amorphous Y2O3/amorphous SiO2 heterostructure, Y atom (bonded to 6 O at 2.14 to 2.45 Å; 3.6 Å into the amorphous Y2O3 from the interface) in a stack | r2SCAN ΔSCF on HSE06 geometries (remark: atoms' shifts narrowly missed their lab check; one small model of the interface) | Y 3d core-level shift with respect to the mean binding energy in the a-Y2O3 interior: 0.23 eV
HfZrO4 [Pc], Y on Zr's site, polar orthorhombic phase, Hf and Zr in alternate (001) planes, charge -1, atom: Y with 7 O at 2.15 to 2.35 Å, part of the defect | HSE06 ΔSCF on r2SCAN geometries (remark: such values missed their lab check, which had only other elements) | Y 3d core-level binding energy shift relative to substitutional Y on the Hf site in charge state -1: 0.02 eV